Simulation summary

Within r2SCAN+rVV10, tetragonal CaCs$_2$Br$_4$ (I4/mmm) is found to have a mean Bader basin volume V$_{Bader}$ of Cs of 40.8 Å^3, a mean Bader basin volume V$_{Bader}$ of Ca of 13.1 Å^3 and a mean Bader basin volume V$_{Bader}$ of Br of 43.2 Å^3.

Within r2SCAN meta-GGA, triclinic Ta$_2$LaO$_5$N (P1) is found to have a mean Bader basin volume V$_{Bader}$ of La of 18.0 Å^3, a mean Bader basin volume V$_{Bader}$ of Ta of 9.4 Å^3, a mean Bader basin volume V$_{Bader}$ of O of 13.2 Å^3 and a mean Bader basin volume V$_{Bader}$ of N of 15.1 Å^3.